DFT results

Crystal, System, Method, Remark, "Surface energy (mean of both faces, relative to the crystal and free HF and H2O at 0 K) [J/m2]", Energy relative to the bulk monoclinic (P21/c) phase and free HF and H2O at 0 K [meV per cation], Energy of the crystal that it was cut from relative to the bulk monoclinic (P21/c) phase [meV per cation], "Energy change from the bare film (per O replaced by 2 F, taking up HF and giving off H2O, negative if favorable) [eV]", Magnitude of the difference between its faces' vacuum levels [eV]
isolated slab with 5 metal-atom layers built from bulk antipolar Pbca Hf0.5Zr0.5O2 in the (211) orientation, "orientation referred to a 10.0 Å × 5.2 Å × 5.1 Å cell, cation planes alternately Hf and Zr, 4 surface O per 90 Å² on each face replaced with 2 F apiece", PBEsol on r2SCAN+rVV10 geometries, not checked against measurements, -0.15, -1.3, 40.9, -1.962, 0.06